monoclinic hafnium(IV) oxide in P2_1/c, hydrogen interstitial, net spin moment: 0 μB for charge +1, 1 μB for charge 0, metastable defect configuration for charge 0
functional: HISS
remark: one charge is never the lowest (negative U)
generalised configuration coordinate offset ΔQ between the +1 and 0 charge states: 2.44 amu^½ Å
max. atomic displacement, +1/0: 0.20 Å